First-principles data

The point defect Cᵢ in monoclinic gallium oxide (total magnetic moment 0 μB for q = 0 and 1 μB for q = -1, metastable configuration at q = 0) was studied in HISS (remark: a lower electronic state was found; one vibration describes it poorly; such values missed their lab check), where its Huang–Rhys factor in charge state 0, starting from the geometry of charge state -1 equals 37, its accepting-mode phonon energy ħΩ for charge state 0, along the 0/-1 configuration coordinate equals 52 meV and its accepting-mode phonon energy ħΩ for charge state -1, along the 0/-1 configuration coordinate equals 62 meV.
Within optB88-vdW//rev-vdW-DF2, the reaction CH3OH* → CH2OH* + H* on Rh(111) (remark: the same calculation in rev-vdW-DF2 missed its lab check) is found to have a forward activation barrier from the adsorbed reactant of 0.79 eV and a transition-state energy relative to the gas-phase reactant of 0.10 eV.